DFT results

According to DFT-r2SCAN, a Hf$_3$OsCu$_2$(10$\bar{1}$3) slab (space group P$\bar{3}$m1, no. 164) has a surface energy σ of 2.05 J m⁻². At the r2SCAN+rVV10 level, a Mg$_2$Sn$_2$Sb$_3$P(111) slab (space group C2, no. 5) shows a surface energy σ of 0.61 J m⁻². According to DFT (LDA), a BaPdZn(0001) slab (space group P6$_3$/mmc, no. 194) has a surface energy σ of 0.83 J m⁻². At the r2SCAN+rVV10 level, a Mg$_2$HgCdSe$_4$(102) slab (space group I$\bar{4}$2m, no. 121) shows a surface energy σ of 0.51 J m⁻². At the r2SCAN+rVV10 level, a La$_2$AlGe$_2$(121) slab (space group Immm, no. 71) shows a surface energy σ of 1.03 J m⁻². According to DFT-r2SCAN, a MnRh$_4$Ge$_2$(01$\bar{1}$5) slab (space group R$\bar{3}$m, no. 166) has a surface energy σ of 1.74 J m⁻². According to r2SCAN+rVV10, a C$_8$O$_4$Se$_2$(100) slab (space group Pnnm, no. 58) has a surface energy σ of 0.16 J m⁻². According to DFT-r2SCAN, a Cu$_3$Ga$_3$Te$_4$Se$_2$(11$\bar{1}$) slab (space group C2, no. 5) has a surface energy σ of 0.37 J m⁻². According to DFT-r2SCAN, a Sn$_2$MoO$_6$(110) slab (space group P4$_2$/mnm, no. 136) has a surface energy σ of 1.11 J m⁻². According to DFT-r2SCAN, an Ag$_2$MgSiSe$_4$(001) slab (space group I$\bar{4}$2m, no. 121) has a surface energy σ of 0.28 J m⁻². At the DFT-r2SCAN level, the (110) face of monoclinic Na2TlGdCl6 (space group P2_1, monoclinic) shows a surface energy σ of 0.20 J m⁻². At the r2SCAN+rVV10 level, a Hg$_5$SeS$_4$(11$\bar{2}$3) slab (space group R3m, no. 160) shows a surface energy σ of 0.38 J m⁻².